First-principles data

When BiRb₃F₆ (R3, No. 146) is calculated with GGA-PBEsol, the static k value is 6.5.
When CdZn₂MgTe₂Se₂ (Pm, No. 6) is calculated with GGA-PBEsol (remark: doubtful), the static k value is 10.7.
We ran r²SCAN on RbCsSi₂H₄ (P1, No. 1) and found that its static k value is 5.7.
We ran GGA-PBEsol on Al₆GaAs₇ (I-4m2, No. 119) and found that its static k value is 12.0.
We ran r2SCAN+D4 on AlZnMgCuTe₄ (I-4, No. 82) and found that its static k value is 9.3.
When Nb₃TaN₄O₄ (P1, No. 1) is calculated with r²SCAN, the static k value is 28.7.
When GaNaFr₂F₆ (Fm-3m, No. 225) is calculated with GGA-PBEsol, the static k value is 8.2.
We ran r²SCAN on HfZn₂O₄ (Cmmm, No. 65) and found that its static k value is 23.2.